* Cd1 Hg3 S2 Te2 (R3m): r²SCAN lowest optical phonon at the zone centre (negative if imaginary) 16.94 cm⁻¹
* ZrTaSnSe6 (P3m1): r2SCAN+D3(BJ) lowest optical phonon at the zone centre (negative if imaginary) 19.68 cm⁻¹
* Ag5 Ba2 La1 S1 Se5 (Cm), (010) plane strained biaxially by -0.5%: r²SCAN lowest optical phonon at the zone centre (negative if imaginary) 32.20 cm⁻¹, mean electronic relative permittivity 7.002, long-wavelength refractive index (mean over directions) 2.646
* Bi1 Cs1 Li4 Rb1 Sb1 (Pmm2), at 8 gigapascals: r²SCAN lowest optical phonon at the zone centre (negative if imaginary) 52.56 cm⁻¹